DFT results

formula, space group, case, functional, result, measured
K2O, P4/nmm, -, r²SCAN, theoretical density 2.51 g cm⁻³; energy relative to competing phases 66 meV per atom; crystal binding energy relative to isolated atoms 2.61 eV per atom, "K2O (Fm-3m): cohesive energy 189.2 kcal/mol (atomization energy per formula unit); K2O (cubic, Fm-3m): density 2.32 g/cm³ (298 K)"
triclinic Cu4BiO3, "P-1, triclinic", -, r2SCAN+rVV10, theoretical density 7.97 g cm⁻³; energy relative to competing phases 82 meV per atom; crystal binding energy relative to isolated atoms 4.10 eV per atom; D(EF) 0.04 per eV per atom, -
monoclinic HfCdMgLi2O5, "C2, monoclinic", -, r²SCAN, theoretical density 6.40 g cm⁻³; energy relative to competing phases 68 meV per atom; crystal binding energy relative to isolated atoms 5.23 eV per atom, -
orthorhombic HgAu3V10Nb2, "Fmm2, orthorhombic", -, r²SCAN, theoretical density 9.99 g cm⁻³; energy relative to competing phases 54 meV per atom; crystal binding energy relative to isolated atoms 4.45 eV per atom; D(EF) 0.91 per eV per atom, -
tetragonal CoNbY, "P4/nmm, tetragonal", -, r²SCAN, theoretical density 6.70 g cm⁻³; energy relative to competing phases 13 meV per atom; crystal binding energy relative to isolated atoms 5.17 eV per atom; D(EF) 0.70 per eV per atom, -
monoclinic Hg2CaO3, "C2/c, monoclinic", -, r²SCAN, theoretical density 8.37 g cm⁻³; energy relative to competing phases 21 meV per atom; crystal binding energy relative to isolated atoms 3.32 eV per atom, -
tetragonal Mo5Si2, "I4_1/amd, tetragonal", -, r²SCAN, theoretical density 8.45 g cm⁻³; energy relative to competing phases 332 meV per atom; crystal binding energy relative to isolated atoms 5.37 eV per atom; D(EF) 0.51 per eV per atom, -
LuAg3Sb2, P-3m1, no spin, r2SCAN+rVV10, theoretical density 9.37 g cm⁻³; crystal binding energy relative to isolated atoms 3.59 eV per atom; D(EF) 0.037 per eV per atom, -
rhombohedral Zn2Ni2CoP2S2, "R3m, rhombohedral", -, r2SCAN+rVV10, theoretical density 5.06 g cm⁻³; energy relative to competing phases 156 meV per atom; crystal binding energy relative to isolated atoms 4.06 eV per atom; D(EF) 0.29 per eV per atom, -
monoclinic VAl2MnSe5, "Cm, monoclinic", -, r²SCAN, theoretical density 4.42 g cm⁻³; energy relative to competing phases 45 meV per atom; crystal binding energy relative to isolated atoms 4.06 eV per atom, -
orthorhombic Ni2La3SrN4, "Amm2, orthorhombic", -, GGA-PBEsol, theoretical density 6.75 g cm⁻³; energy relative to competing phases 30 meV per atom; D(EF) 0.65 per eV per atom, -
tetragonal Zn3Ba2Se5, "I-4m2, tetragonal", -, r²SCAN, theoretical density 5.52 g cm⁻³; energy relative to competing phases 92 meV per atom; crystal binding energy relative to isolated atoms 3.49 eV per atom, -
tetragonal Tc2WO6, "P4_2/mnm, tetragonal", spin-paired calculation, r2SCAN+U, theoretical density 8.18 g cm⁻³; D(EF) 0.517 per eV per atom, -
trigonal Mn5LiTe6, "P-31m, trigonal", -, r²SCAN, theoretical density 6.01 g cm⁻³; energy relative to competing phases 50 meV per atom; crystal binding energy relative to isolated atoms 3.22 eV per atom; D(EF) 0.47 per eV per atom, -
KMnO4, Pnma, -, r²SCAN, theoretical density 2.79 g cm⁻³; crystal binding energy relative to isolated atoms 4.13 eV per atom, "density 2.7 g/cm³ (given as specific gravity), cohesive energy 2203.8 kJ/mol, or 3.8068 eV per atom (298 K)"
monoclinic Sn3InLiK4, "Cc, monoclinic", -, r²SCAN, theoretical density 3.17 g cm⁻³; energy relative to competing phases -18 meV per atom; crystal binding energy relative to isolated atoms 2.25 eV per atom, -